First-principles data

Crystal & Symmetry & Functional & Remark & Mixing enthalpy with respect to Pmmm Zr$_{3}$GeO$_{8}$ and Pmmm Ti$_{3}$GeO$_{8}$ [meV/atom] \\
\hline
ZrTi2GeO8 & Pmmm & SOGGA11-X & doubtful: it includes the strain energy of another functional's geometry & 43.50 \\